DFT results

compound & symmetry & method & remark & enthalpy of mixing ΔH$_{mix}$ from the P4/mmm end members Ti$_2$MoNi and Al$_2$MoNi [meV/atom] \\
\hline
Ni$_3$Mo$_3$Al$_5$Ti & Cmm2 & DFT-r2SCAN & doubtful: the cell and its end members may not have kept one structure & -8.399 \\